crystal  case  theory  length of its Si-Si bond to the surface (before the kick) [Å]  mean Si-F bond length within the group (before the kick) [Å]  total Bader charge of the group (before the kick) [e]
clean Si(100)-p(2×2) buckled-dimer surface after addition of 16.9 F atoms per nm²  recoil ejection of SiF3 from the surface, kick along the outward normal to the group SiF3 as a whole, which has 1 Si-Si bond to the surface and whose Si lies 0.67 Å below the highest atom, 1.18 nm² cell at 0 K  DFT (r2SCAN)  2.37  1.58  -0.16